First-principles data

Q: What does DFT-HSE06 give for K2H4CoS2O10 [P-1]?
A: The reflectance at 589 nm is 4.558 %, the refractive index at 589 nm is 1.543, the extinction coefficient at 589 nm is 0.000, the refractive index at 193 nm is 1.617 and the extinction coefficient at 193 nm is 0.009.

Task: estimate the DFT-PBEsol result for orthorhombic Al2TiN3 [Cmmm].
Answer: energy of formation -1.41 eV per atom

Task: estimate the PET-OMAD-S (machine-learned potential) result for Na2SrCdSb2 [P-4m2].
Answer: energy of formation -0.48 eV per atom

Q: What does LDA (VWN) give for rhombohedral Li2TeI6 [R-3]?
A: The hole mass (harmonic mean over directions) is 1.681 m_e.